Calculated properties

| Formula | Space group | System | Functional | Remark | Result |
|---|---|---|---|---|---|
| Pb₂ZrO₄ | I4/mmm | at 12 gigapascals | HSE | - | calculated smallest direct gap 2.754 eV |
| Mg₄SnSiO₈ | P3m1 | - | rMS-RPBEl | - | volume 11.7 Å³ per atom |
| PbSn2ZnTe4 | Pmm2 | at 1 GPa | GGA-PBEsol | - | volume 29.1 Å³ per atom |
| Sr₃SnSe | Pm3̄m | - | B1WC | - | calculated band gap 0.58 eV |
| PbB2Te4 | I422 | - | WC | - | volume 26.7 Å³ per atom |
| Ti₂W₃O₁₂ | Pbcn | constrained to the In₂W₃O₁₂ lattice | GGA-PBEsol | - | density of states within about 0.4 eV of the Fermi level 0.380 states/eV per atom; spin polarisation near the Fermi level 67.10 %; largest spin moment on one atom 0.606 μB |
| SnAsO4F | C2/m | - | HSE06+BSE | - | binding energy of the lowest direct exciton 0.884 eV; refractive index at 589 nm with excitons 1.788 |
| Fe₅Co₃NiPd | Cm | uniaxial ε_[010] = +1.5%, ε⊥ = 0 | GGA-PBEsol | - | net magnetic moment 1.99 μB per atom |
| SrAg₂Se₂ | C2/c | - | r2SCAN+SOC | doubtful: it includes the strain energy of another functional's geometry | formation energy -0.98 eV per atom |
| NpI₃ | P6₃/m | - | GGA-PBEsol | not the ground state | largest spin moment on one atom 3.868 μB |
| Co₁₅AgSn₄ | P4/mmm | - | GGA-PBEsol | - | lowest optical phonon at the zone centre (negative if imaginary) 52.92 cm⁻¹ |
| Hf₂PtS₂Se₄ | Cm | [001] axis strained uniaxially by -1% | HSE06+D3(BJ) | - | calculated band gap 1.46 eV |
| Fe₃Pt₂PdNi₂ | Pmmm | - | optB88-vdW | - | net magnetic moment 1.38 μB per atom |
| WAl₃ | I4/mmm | - | PET-OMat-S (machine-learned potential) | - | volume 15.2 Å³ per atom |
| Mg₆Co₂Ag | P3̄m1 | - | GGA-PBEsol | without LO-TO splitting | highest zone-center phonon frequency 329 cm⁻¹ |
| C₈H₆N₂S₆ | P2₁/c | - | DSH | - | calculated smallest direct gap 1.951 eV |